Simulation summary

aqueous Si-O scission with OH⁻ as the etching species (SiF₃-OSi(OH)F₂ cluster for SiO₂), 3 further explicit waters, etchant at 1 mol/L, associative path | ωB97M-V/SMD//B3LYP-D4 (remark: this method missed its lab check) | electronic energy of the reactant complex relative to the isolated reactants: -116.5 kJ/mol | ΔE_elec of the first intermediate (adduct) vs. separated reactants: -145.4 kJ/mol | relative electronic energy of TS2 (3 H transfers, separated reactants as zero): -136.6 kJ/mol | E_elec rel. to isolated reactants (2nd intermediate, adduct): -188.0 kJ/mol | electronic energy of TS3 (Si–O bond formation) relative to separated reactants: -160.1 kJ/mol | third-intermediate (adduct) electronic energy relative to the reactants at infinite separation: -173.2 kJ/mol